Task: estimate the r2SCAN + T-matrix and Boltzmann transport result for a substitutional Pt impurity at the In site in indium gallium zinc oxide (space group R3m) (modeled as ordered, q = +1 defects at 1E20/cm³, no phonon scattering by electrons or holes) (remark: this method missed its lab check on dopants that give free carriers; the real, disordered material conducts heat much less well).
Answer: average phonon-defect relaxation rate 1/τ at 2 THz, mass mismatch only 10 ns⁻¹

Q: What does RPBE//rev-vdW-DF2 give for the reaction HCOOH* → HCOO* + H* on Ir(211) precovered with 9.1 CO per nm² (1.09 nm² cell)?
A: The E$_{TS}$ − E(separately adsorbed products) is 0.93 eV and the difference in gas-referenced transition-state energy between the covered and clean surfaces (covered − clean) is 1.51 eV.

Task: estimate the transition-state theory on rev-vdW-DF2//r2SCAN+rVV10 result for the reaction N2H4 → NHNH2* + H* (dissociative adsorption) on adsorbate-free Cu(110) (cell cross-section 1.08 nm² parallel to the surface) (remark: r2SCAN+rVV10 missed its lab check on barriers).
Answer: common logarithm of the barrier-crossing frequency per free site, in s⁻¹, from the gas at 1 Torr and 300 °C 4.0, common logarithm of the barrier-crossing frequency per free site, in s⁻¹, from the gas at 1 Torr and 400 °C 3.6, log10 k (s⁻¹) for barrier crossing from the adsorbed state, 100 °C 1.4, log10 k (s⁻¹) for barrier crossing from the adsorbed state, 200 °C 3.9, log10 k (s⁻¹) for barrier crossing from the adsorbed state, 300 °C 5.5 and log10 k (s⁻¹) for barrier crossing from the adsorbed state, 400 °C 6.6

Task: estimate the LAK ΔSCF on r2SCAN geometries result for a Zn atom (neighbours O at 1.97, 2.03 and 2.14 Å; H at 1.55 Å; nearest metal Ga at 2.90 Å; 1.55 Å from the defect) at interstitial H (charge -1; as H on metal; nearest metals Zn at 1.6 Å, Zn at 2.2 Å, Zn at 2.4 Å, Zn at 2.8 Å and Ga at 2.8 Å) in amorphous Ga-Zn mixed oxide with a molar Ga-to-Zn ratio of 1:1 (remark: not checked against measurements; a learned potential made the glass; usually not the lowest form at this charge; includes a lasting rearrangement of the glass; without the cell's charged background, about 0.2 eV higher per unit of positive charge).
Answer: Zn 2p core-level shift (CLS) from the mean Zn binding energy in the pristine film 0.38 eV

Q: What does DFT (LDA) give for cation-deficient wurtzite ZnO with 4.17% of cation sites vacant to compensate Ce on 4.17% of cation sites (relaxed lattice parameters and positions (zero stress), one Zn$_{44}$Ce$_2$O$_{48}$ SQS, no configurational averaging) (remark: not checked against measurements)?
A: The k_t² is 5.6 %.

Q: What does HSE06 ΔSCF on r2SCAN+rVV10 geometries give for a surface Al atom (bonded to 3 N and F; 1.8 Å below the adsorbate-free surface's top heavy atom) beside intact adsorbed InMe3 on AlN(0001) with a 3:4 ratio of adsorbed F to top-layer Al (coverage 1.00 × 10¹⁴ cm⁻²) (remark: its lab check passed, but had no case like this; the slab has an unscreened polarization field; partly dissociated, with a bond stretched by over 18%; the slab's own field lowers the top's lines by roughly 0.55 eV against the substrate's; its calibration, in a metal, may not carry over; at best metastable, as a reacted form is lower; a bond of the surface opens)?
A: The Al 2p3/2 BE (vs. E$_{vac}$ of the adsorbate-free surface, one-point calibration to experiment) is 80.98 eV.

Q: What does HISS give for substitutional P_Si near the interface of HfO$_2$ with an Si(001) substrate (0.4 Å into the silicon from its upper (001) interface with HfO$_2$ (interface 1)) (remark: one site in one model; includes a wider rearrangement of the stack; the same calculation in HSE06 missed its lab check)?
A: The energy of the +1/-1 charge transition level above the valence-band maximum of silicon is 1.30 eV.

Task: estimate the r2SCAN with half a core hole result for an O atom (neighbours Ga at 1.83 Å (which has 4 O), Ga at 1.91 Å (4 O), Zn at 2.00 Å (5 O); 2.59 Å from the defect) at an O vacancy (charge 0; the missing O was bonded to 3 Ga; nearest metals Ga at 1.5 Å, Ga at 1.8 Å, Ga at 2.4 Å, Zn at 3.2 Å and Ga at 3.5 Å) in amorphous Ga-Zn mixed oxide with a molar Ga-to-Zn ratio of 5:1 (remark: such values missed their lab check; a learned potential made the glass).
Answer: O K-edge NEXAFS onset shift referenced to the same atom without the defect -0.10 eV and defect-induced shift of the same atom's O K-edge absorption centroid -0.39 eV

Task: estimate the DFT (r2SCAN) result for a complex of a substitutional Al impurity at the Sc site and an O vacancy defect in cubic scandium oxide (charge 0, on the Sc site with 6 O at 2.12 Å, atom: O with 1 Al at 1.97 Å and 3 Sc at 2.10 to 2.16 Å, 2.0 Å from the defect) (remark: the vacancy's electrons may be shared out unevenly).
Answer: O Bader charge q (ground state) -1.47 e and change in O Bader charge relative to the perfect crystal -0.09 e

Task: estimate the rev-vdW-DF2 result for an ordered monolayer of the phosphonic acid C6H2F5O3P (R-PO(OH)2 → RPO3H* + ½ H2, R = pentafluorophenyl) on clean NiAl(110) (coverage 2.89 molecules nm⁻², 1 per surface cell) (remark: this kind of calculation missed its lab check; such tilts were far too large).
Answer: tail tilt angle θ from the surface normal 45 degrees

Q: What does HSE06 on r2SCAN geometries give for Si-doped InN (P63mc, 2.78% of In sites substituted, 8.9×10²⁰ cm⁻³) (periodically repeated neutral dopants, lattice constants fixed at the undoped r2SCAN values, no SOC) (remark: this method missed its lab check)?
A: The ε$_F$ − ε$_v$ is 2.145 eV, the increase in the optical gap ΔE$_g$,opt is 1.655 eV, the electron Drude effective mass is 0.384 m_e and the intraband plasma frequency is 1.79 eV.

Q: What does HSE06 + one-dimensional multiphonon theory give for a substitutional Co impurity at the Ge site in rutile germanium dioxide (N↑ − N↓ equivalent to 1 μB at q = 0 and 0 μB at q = -1) (remark: other routes probably dominate; depends on where the coupling is taken; such values missed their lab check badly, and real capture can be far faster)?
A: The direct multiphonon-emission cross section for valence-band hole capture at 300 K, q = -1 is 6.9e-15 cm², the direct multiphonon-emission cross section for valence-band hole capture at 150 K, q = -1 is 1.2e-14 cm², the direct multiphonon-emission cross section for valence-band hole capture at 450 K, q = -1 is 5.4e-15 cm², the C$_p$ (300 K, direct multiphonon capture, defect charge q = -1 before capture) is 7.1e-08 cm³/s and the E$_a$ of the hole-capture cross-section σ$_p$(T) around 300 K (initial charge state q = -1) is -0.02 eV.